DFT results

Sc6Zn4CdSi (Cmmm, #65)
functional: PET-MAD-S 1.6 (machine-learned potential)
Voigt–Reuss–Hill shear modulus: 42.15 GPa
Young's modulus (Voigt–Reuss–Hill average): 106.8 GPa
νH: 0.266
speed of sound (longitudinal, polycrystalline): 5.189 km/s
polycrystalline shear wave velocity: 2.928 km/s
elastic Debye temperature θD: 364.0 K

wurtzite zinc polonide, +1% biaxial strain parallel to (0001)
functional: SG4
elastic strain energy: 1.378 meV per atom
mean in-plane stress (negative in compression): 0.789 GPa

Mn2GeBr6 (P-31m, #162), 33% unlike-species pairs, P-31m ordering
functional: rev-vdW-DF2
largest local magnetic moment (spin contribution): 4.413 μ_B
E − E(P-31m order, 67% unlike pairs): 4.052 meV per atom

BaIrPb (P4/nmm), at 4 GPa
functional: r2SCAN
length of lattice vector a: 4.584 Å
c-axis length: 7.762 Å
crystallographic density Dx: 10.93 g/cc
⟨dNN⟩: 2.953 Å
shortest Pb–neighbor distance in the first coordination shell: 2.749 Å
longest Pb–X distance (X = first-shell neighbor): 2.749 Å